Computed values

[optB88-vdW] orthorhombic La2NiPd3As4 in C222, orthorhombic (remark: doubtful: it includes the strain energy of another functional's geometry): mixing enthalpy with respect to I4/mmm LaNi2As2 and I4/mmm LaPd2As2 = 13.09 meV/atom